The (10-11) facet of AlTi$_2$N [R-3m] (outermost layer Al, subsurface Ti and, on the other side, outermost layer Ti, subsurface N) was studied in r²SCAN, where its averaged surface energy E$_{surf}$ equals 2.15 J/m2 and its mean tensile surface stress averaged over in-plane directions equals 0.9 N/m.
Within r²SCAN, the (001) surface of Sc4AgAl3 [Pmmm] (ending in ScAl over ScAl and ScAl and, on the other side, ending in ScAg over ScAl) is found to have an averaged surface energy E$_{surf}$ of 1.21 J/m2 and a mean tensile surface stress averaged over in-plane directions of 1.3 N/m.
Within r²SCAN, the (100) facet of C15 Mg$_2$La [Fd-3m] (outermost layer La, subsurface 2 Mg and, on the other side, outermost layer 2 Mg, subsurface La) is found to have an averaged surface energy E$_{surf}$ of 0.94 J/m2 and a mean tensile surface stress averaged over in-plane directions of 0.4 N/m.
Within r²SCAN, the (110) facet of AlTh$_2$H$_4$ [I4/mcm] (outermost layer a half-occupied layer of H, subsurface Th and, on the other side, outermost layer a half-occupied layer of H, subsurface Th$_2$H$_4$) is found to have an averaged surface energy E$_{surf}$ of 1.13 J/m2 and a mean tensile surface stress averaged over in-plane directions of -0.1 N/m.